Task: estimate the r²SCAN result for an N dangling bond (backed by two Si and one Ga) with added H near the interface of Si3N4 on the polar faces of Al0.25Ga0.75N (1.3 Å into the amorphous Si3N4 from interface 1, the metal face, (0001), of Al0.25Ga0.75N against Si3N4) (remark: one site in one model; a lower structure may be missing; a form with H as a separate proton is probably lower; not checked against measurements).
Answer: hydrogen binding energy relative to the interstitial 5.7 Å inside amorphous Si3N4, with the Fermi level at the Al0.25Ga0.75N valence band maximum (positive if bound) 0.02 eV